Computed values

* Si–H bond-breaking reaction of Si(OSiH$_{3}$)$_{2}$(SiH$_{3}$)–H, a cluster model for native SiO_x on Si, with NH$_{2}$O⁻(aq), 3 further explicit waters, etchant at 1 mol/L, associative path: LC-ωPBE-D3(BJ)/SMD//B3LYP-D4 (remark: this method missed its lab check) relative Gibbs energy of the pre-reactive complex (25 °C, separated reactants as zero) 31.6 kJ mol⁻¹, G(adduct intermediate) − G(separated reactants) at 25 °C -13.1 kJ mol⁻¹, G(TS2) − G(separated reactants) for the Si–H bond-breaking and H-transfer step at 25 °C 36.1 kJ mol⁻¹, ΔG$_{PC}$ relative to isolated reactants (T = 25 °C) -88.5 kJ mol⁻¹
* free-standing (101) slab of tetragonal (P42/nmc) Hf$_{0.5}$Zr$_{0.5}$O$_{2}$ with 6 cation layers, indexed on a 3.6 × 3.6 × 5.2 Å cell, Hf and Zr in alternate planes, bare, doped with 1 Be for Hf and 1 O vacancy per 45 Å² cell, dopants in the second cation layer: PBEsol on r2SCAN+rVV10 geometries (remark: not checked against measurements; the doped film is only metastable) ΔE$_{sol}$ per Be, B4 BeO → m-HfO$_{2}$ 1.333 eV per Be, change in vacuum-level discontinuity on dopant incorporation (surface near the dopants minus remote surface) -0.82 eV
* short-circuited RhAl/PbZr$_{0.5}$Ti$_{0.5}$O$_{3}$/RhAl (001) heterostructure with Rh-terminated RhAl and with PbZr$_{0.5}$Ti$_{0.5}$O$_{3}$ in the tetragonal P4mm phase, 17 cation planes thick, ending in PbO, ordered alloy, CsCl-type RhAl strained to fit the film, abrupt single-domain model: r2SCAN+rVV10 (remark: not checked against measurements; the electrode is strained by up to 5.2%) electric field across the film thickness (negative when opposing the polarisation) -1.2 MV/cm
* a-In-Ga-O (cation ratio In:Ga = 3:1), O atom (bonded to 2 In and 1 Ga; 3.47 Å from the defect) at an O vacancy (charge 0; the missing O was bonded to 3 In; nearest metals In at 1.6 Å, In at 1.8 Å, In at 2.3 Å, Ga at 3.6 Å and In at 3.8 Å): r²SCAN (remark: such values missed their lab check; a learned potential made the glass) ¹⁷O QCC (C_Q) 4.17 MHz, electric field gradient asymmetry parameter 0.04
* a-InGaZnO (In:Ga:Zn = 1:4:1), In atom (bonded to 5 O and 1 H; to 6 O without the defect; 2.30 Å from the defect) at an O vacancy holding one H (charge +1; as H on metal; the missing O was bonded to 1 In, 2 Ga and 1 Zn; nearest metals Ga at 1.8 Å, In at 2.3 Å, Ga at 2.8 Å, Zn at 2.9 Å and Zn at 3.2 Å): r²SCAN (remark: not checked against measurements; a learned potential made the glass; without the cell's charged background, about 0.2 eV higher per unit of positive charge; with the core hole its sign may differ) In 1s binding energy shift in the initial-state approximation, relative to the In mean in the pristine film 0.21 eV, initial-state ΔBE(In 1s) vs. the same atom without the defect 0.25 eV
* InAl3P4 [P-43m], interstitial Cr, an ordered alloy: r²SCAN (remark: a lower state may be missing) no. of unpaired electrons for defect charge +2 4, no. of unpaired electrons for defect charge +1 5, no. of unpaired electrons for defect charge 0 4, Cr local moment for q = +2 (PAW sphere) 3.03 μB, Cr local moment for q = +1 (PAW sphere) 3.47 μB, Cr local moment for q = 0 (PAW sphere) 3.29 μB
* *HfH(NH$_{2}$)F → *HfH(NH$_{2}$) + *F on the Hf/N-terminated HfN(100) facet: r2SCAN+rVV10//rev-vdW-DF2 (remark: this method puts whole depositions too far uphill) ΔE$_{rxn}$ (species adsorbed separately) 0.31 eV
* an As vacancy with added F near the interface of Al2O3 on cation-terminated In0.5Ga0.5As(001), 2.0 Å into the In0.5Ga0.5As from interface 1, the upper cation-terminated (001) face of In0.5Ga0.5As against Al2O3: r²SCAN (remark: one site in one model; includes a wider rearrangement of the stack; its depth differs with its charge; not checked against measurements) energy gain on capture of a free F atom (positive if bound) without change of the charge state +1 4.33 eV
* a-InGaZnO (In:Ga:Zn = 3:1:1), In atom (bonded to 6 O; 3.94 Å from the defect) at an O vacancy holding one H (charge -1; as H on metal; the missing O was bonded to 3 In and 1 Zn; nearest metals In at 2.0 Å, Zn at 2.2 Å, In at 2.3 Å, In at 2.3 Å and Ga at 3.0 Å): r²SCAN (remark: not checked against measurements; a learned potential made the glass; it may ionize in a larger cell; metals trap two of the electrons, and in HSE06 such forms are almost never as stable as charge +1; includes a lasting rearrangement of the glass; without the cell's charged background, about 0.2 eV higher per unit of positive charge; with the core hole its sign may differ) In 1s binding energy shift in the initial-state approximation, relative to the In mean in the pristine film 0.17 eV, initial-state ΔBE(In 1s) vs. the same atom without the defect 0.34 eV
* ferroelectric lithium tantalate [R3c], Cl interstitial: HSE (remark: a lower state may be missing; the guest may have taken a host atom's site; an unsure finite-size correction; the host's gap is unsure; this method missed its lab check) (+3/+5) defect level above the top of the valence band 1.33 eV, (+3/+5) defect level below the bottom of the conduction band 4.09 eV
* divanadium nitride [P$\bar{3}$1m], vacancy-mediated Zr diffusion, on V's site, paired with a vacancy of V: r²SCAN (remark: not checked against measurements) impurity–vacancy binding energy (positive if attractive) 0.31 eV
* (100) surface of Si$_{0.5}$Ge$_{0.5}$ in the 2×1 reconstruction with one H at each end of every dimer, etch step (*Si)GeF3 + HF(g) → *SiH + GeF4(g) (HF breaking the last Ge-Si back bond; once the site has reacted with 2 HF), at the Ge that starts bonded to F at 1.73, F at 1.75, F at 1.75 and Si at 2.39 Å, whose 2.39 Å bond breaks, 1.22 nm² cell: r2SCAN+rVV10 (remark: not checked against measurements; may include the relief of strain in an etched pit; one random arrangement of the alloy) E(separated products) − E(separated reactants) 0.25 eV, relative energy of the adsorbed product state (separated reactants = 0) -0.11 eV, desorption energy of the gas-phase product 0.36 eV
* OH/H-terminated AlN(10$\bar{1}$0) (one OH on each top-layer Al, one H on each top-layer N), surface O atom (bonded to Al, and to B of the adsorbate; 0.1 Å below the adsorbate-free surface's top heavy atom) beside intact adsorbed BCl3, coverage 1.08 per nm²: r2SCAN on r2SCAN+rVV10 geometries (remark: the surface is metastable, as it has a lower form; a bond of the surface opens) Bader atomic charge q(O) in the electronic ground state -1.64 e, final-state Bader charge of O, including the core-hole charge -0.94 e
* EtSH adsorbed on 4H-SiC(000-1), with one H on each top C atom, coverage 1.02 per nm², intact: r2SCAN+rVV10 net QTAIM charge of the adsorbate -0.01 e, vacuum energy level shift on adsorption 0.24 eV
* a-In-Ga-O (cation ratio In:Ga = 1:1), O atom (bonded to 2 In and 1 Ga; 2.38 Å from the defect) at interstitial H (charge -1; as H on metal; nearest metals Ga at 1.7 Å, In at 1.9 Å, Ga at 2.9 Å, Ga at 3.0 Å and In at 3.5 Å): HSE06 on r2SCAN geometries (remark: such values missed their lab check; a learned potential made the glass; usually not the lowest form at this charge) ¹⁷O QCC (C_Q) 3.11 MHz
* a-In-Zn-O (cation ratio In:Zn = 5:1), O atom (neighbours In at 2.13 Å (which has 5 O), In at 2.16 Å (5 O), In at 2.20 Å (6 O), In at 2.42 Å (6 O); 3.38 Å from the defect) at an O vacancy holding two H (charge 0; as two H on metals; the missing O was bonded to 2 In and 1 Zn; nearest metals Zn at 2.0 Å, In at 2.2 Å, In at 2.5 Å, Zn at 2.7 Å and In at 3.5 Å): LAK on r2SCAN geometries (remark: such values missed their lab check; a learned potential made the glass; includes a lasting rearrangement of the glass) ¹⁷O QCC (C_Q) -1.78 MHz, electric field gradient asymmetry parameter 0.59